{"compound": "YLa2O3", "space_group": "P-3m1, no. 164", "system": "+2.4% biaxial strain in the (0001) plane, other dimensions held", "method": "LDA", "DOS within ~0.2 eV of EF [states/eV per atom]": 0.446, "elastic strain energy [meV atom⁻¹]": 16.62, "average in-plane normal stress (+ tensile, − compressive) [GPa]": 7.349}
{"compound": "Cd2Ca3As4", "space_group": "C2/m, no. 12", "method": "r²SCAN+SOC", "DOS within ~0.2 eV of EF [states/eV per atom]": 0.086}
{"compound": "Al3GaN3Sb", "space_group": "P3m1, no. 156", "method": "LDA", "DOS within ~0.2 eV of EF [states/eV per atom]": 0.162}
{"compound": "In2AlP3", "space_group": "P-3m1", "system": "-1% biaxial strain in the (0001) plane", "method": "LDA", "DOS within ~0.2 eV of EF [states/eV per atom]": 0.499}
{"compound": "Fe2AlSi", "space_group": "P4/mmm", "method": "r²SCAN", "DOS within ~0.2 eV of EF [states/eV per atom]": 0.840, "mean carrier speed at the Fermi energy [10⁵ m/s]": 2.831}
{"compound": "NbMo4", "space_group": "R-3m", "system": "on the lattice of VMo4", "method": "WC", "DOS within ~0.2 eV of EF [states/eV per atom]": 0.498}
{"compound": "W2Ti2C3", "space_group": "Imm2, no. 44", "method": "LDA", "DOS within ~0.2 eV of EF [states/eV per atom]": 0.426}
{"compound": "Co3NiRu4", "space_group": "Im-3m", "system": "on the lattice of Co3NiMn4", "method": "HSE", "DOS within ~0.2 eV of EF [states/eV per atom]": 0.365, "spin polarization ratio near the Fermi energy [%]": -62.50, "largest local spin magnetic moment μ_spin [μ_B]": 2.370}